DFT results

[HSE06 on r2SCAN geometries] amorphous InGaZnO4 with a low mass density of 5.24 g cm⁻³, Zn atom (bonded to 4 O; 3.81 Å from the defect) at interstitial H (charge +1; as a hydroxyl; nearest metals Ga at 2.4 Å, Zn at 2.5 Å, Ga at 2.7 Å, Ga at 3.4 Å and Zn at 3.5 Å) (remark: such values missed their lab check; a learned potential made the glass): QCC C_Q for Zn-67 = 34.2 MHz
[LAK on r2SCAN geometries] amorphous phase of In-Ga-Zn-O with 2:1:1 cation stoichiometry, Zn atom (neighbours O at 1.91, 2.02, 2.02 and 2.08 Å; nearest metal In at 3.10 Å; 2.41 Å from the defect) at interstitial H (charge +1; as a hydroxyl; nearest metals Zn at 2.4 Å, In at 2.6 Å, Zn at 2.6 Å, Ga at 2.7 Å and In at 2.8 Å) (remark: such values missed their lab check; a learned potential made the glass; includes a lasting rearrangement of the glass): QCC C_Q for Zn-67 = 22.1 MHz, EFG asymmetry parameter η = 0.54
[LAK on r2SCAN geometries] amorphous phase of In-Ga-Zn-O with 4:2:3 cation stoichiometry, Zn atom (bonded to 4 O; 3.99 Å from the defect) at an O vacancy holding one H (charge -1; as H on metal; the missing O was bonded to 2 In and 2 Ga; nearest metals In at 1.5 Å, Zn at 1.7 Å, In at 2.3 Å, Ga at 2.8 Å and Ga at 3.7 Å) (remark: such values missed their lab check; a learned potential made the glass; metals trap two of the electrons, and in HSE06 such forms are almost never as stable as charge +1): QCC C_Q for Zn-67 = 24.9 MHz
[r2SCAN] amorphous In-Ga-Zn oxide (In:Ga:Zn = 1:3:2), Zn atom (bonded to 4 O; 3.38 Å from the defect) at interstitial H (charge -1; as a hydroxyl; nearest metals Ga at 2.4 Å, In at 2.7 Å, In at 2.8 Å, Ga at 3.1 Å and Zn at 3.4 Å) (remark: such values missed their lab check; a learned potential made the glass; metals trap two of the electrons, and in HSE06 such forms are almost never as stable as charge +1): QCC C_Q for Zn-67 = 40.5 MHz, EFG asymmetry parameter η = 0.60
[r2SCAN] amorphous In-Ga-Zn oxide (In:Ga:Zn = 1:1:4), Zn atom (bonded to 4 O; 3.49 Å from the defect) at interstitial H (charge -1; as H on metal; nearest metals Ga at 1.5 Å, Ga at 2.3 Å, Zn at 2.5 Å, Zn at 3.0 Å and Ga at 3.1 Å) (remark: such values missed their lab check; a learned potential made the glass; usually not the lowest form at this charge): QCC C_Q for Zn-67 = 24.1 MHz, EFG asymmetry parameter η = 0.72
[r2SCAN] amorphous phase of In-Ga-Zn-O with 1:1:2 cation stoichiometry, Zn atom (bonded to 5 O; 3.86 Å from the defect) at interstitial H (charge -1; as a hydroxyl; nearest metals Zn at 2.3 Å, Zn at 2.5 Å, Zn at 2.6 Å, In at 2.9 Å and Zn at 2.9 Å) (remark: such values missed their lab check; a learned potential made the glass; it may ionize in a larger cell; metals trap two of the electrons, and in HSE06 such forms are almost never as stable as charge +1; includes a lasting rearrangement of the glass): QCC C_Q for Zn-67 = 26.9 MHz, EFG asymmetry parameter η = 0.34